First-principles data

Crystal; Space group; Case; Method; Result
Nb2TaBa4LiO12; I4/mmm, No. 139; -; MACE-MPA-0 (machine-learned potential); E_f -3.0 eV atom⁻¹
Al2MgGeO6; P-3m1, No. 164; -0.8% (0001) biaxial strain; DFT (LDA); V/N 10 Å3/atom
GaKS2; I-42d, No. 122; -; DFT-HSE06; "calculated E_g^dir 3.772 eV; reciprocal of the direction-averaged inverse hole effective mass 0.820 m0"
Fe4Al; I4/m; -; DFT (LDA); total magnetic moment per atom 1.5 μB per atom
TiZrHf2O8; C2/m, No. 12; +0.5% (001) biaxial strain; MACE-MPA-0 (machine-learned potential); V/N 12 Å3/atom
Cd5OTe4; I-4m2, No. 119; uniaxial strain ∥ [001]: -3.6%; DFT-PBEsol; conduction-band effective mass 0.05 m0
Ga2TiO5; Cmcm; -; vdW-DF3-opt2; reciprocal of the direction-averaged inverse hole effective mass 1.295 m0
IrRe3; Pm-3m, No. 221; -; DFT-HSE06; calculated band-gap energy 0.0 eV